First-principles data

CsHgScF6 [P312] by r2SCAN -> computed smallest direct gap 3.973 eV
Ti4CuNi [P4/mmm] by HSE06 -> lowest q = 0 optical phonon frequency ν<sub>opt</sub> (minus sign if imaginary) 107.5 cm⁻¹
MnH2 (manganese(II) hydride) [No. 139], pressurized to 10 GPa by LDA (remark: not the ground state) -> V/N 4.9 A^3/atom
barium gold silver germanide (Ba<sub>2</sub>AuAg<sub>3</sub>Ge<sub>4</sub>) [P-4m2] by PBEsol -> formation energy from the elements -0.38 eV per atom
Sc-Ni-Zn compound Sc<sub>3</sub>Ni<sub>4</sub>Zn<sub>2</sub> [C2/m] by r2SCAN -> unit-cell parameter a 7.581 Å, lattice parameter b 4.420 Å, c lattice constant 7.945 Å, density ρ 6.307 g/cc, mean nearest-neighbor separation 2.510 Å, β angle of the conventional unit cell 98.24 °
CoPtNi [P3m1], +3% biaxial strain in the (11-20) plane, other dimensions held by PET-OMat-S (machine-learned potential) -> strain energy 31.48 meV atom⁻¹, average in-plane stress (tensile positive) 12.24 GPa
Sc-Ag-Cd compound Sc<sub>5</sub>Ag<sub>4</sub>Cd [P4/mmm] by PBEsol -> single-crystal elastic constant C44 51.71 GPa, polycrystalline Poisson's ratio ν (Hill average) 0.325, longitudinal sound speed in the polycrystalline material 4.553 km/s, transverse acoustic velocity v<sub>T</sub> in polycrystalline form 2.318 km/s, Debye temperature from elastic constants 286.2 K
Zr-Fe-Co compound ZrFeCo [Imma] by PBEsol (remark: doubtful: it relaxed to a cell whose proportions differ from the given one's by over 8%) -> DOS within ~0.2 eV of E<sub>F</sub> 1.202 states/eV per atom, spin polarization near E<sub>F</sub> -28.18 %, largest local magnetic moment (spin contribution) 1.608 μ_B
copper cadmium gallium telluride (CuCd<sub>2</sub>GaTe<sub>4</sub>) [I-42m] by r2SCAN -> V/N 31.2 A^3/atom
Co-Ga compound Co<sub>4</sub>Ga [I4/m], under biaxial strain of -1.2% in the (001) plane by HSE06 -> DOS within ~0.2 eV of E<sub>F</sub> 0.289 states/eV per atom, spin polarization near E<sub>F</sub> -24.63 %, largest local magnetic moment (spin contribution) 1.776 μ_B
Hf2FePtSb2 [I-42d], -1.2% biaxial strain in the (001) plane by r2SCAN -> orientationally averaged effective hole mass (harmonic average) 1.231 m_e, strain energy 5.218 meV atom⁻¹, average in-plane stress (tensile positive) -3.564 GPa
ZrGe [Pnma] by LAK -> DOS within ~0.2 eV of E<sub>F</sub> 0.215 states/eV per atom
AuSi<sub>6</sub>F<sub>5</sub> [Cmcm] by PET-MAD-S 1.6+D3(BJ) (machine-learned potential) (remark: without LO-TO splitting) -> ω<sub>max</sub>(Γ) 895 cm⁻¹
Ag5Pd5Sn2 [Pmm2], Pmm2 order with 17% unlike pairs by MACE-MPA-0 (machine-learned potential) -> V/N 17.5 A^3/atom
SrAl2O4 [P21], -1.5% biaxial strain in the (010) plane by r2SCAN -> E<sub>onset</sub> (α = 10 μm⁻¹) 6.458 eV, 589 nm reflectivity 6.394 %, index of refraction at 589 nm 1.677, imaginary part of the refractive index at 589 nm 0.000, index of refraction at 193 nm 2.002; vs experiment: unstrained SrAl2O4 (P21): refractive index = 1.663 (at 589 nm, greatest principal value)
zinc mercury selenide (Zn<sub>3</sub>HgSe<sub>4</sub>) [Fmm2], chemically ordered, Amm2 by Stillinger-Weber (force field) -> transverse acoustic velocity v<sub>T</sub> in polycrystalline form 2.042 km/s, Debye temperature from elastic constants 236.1 K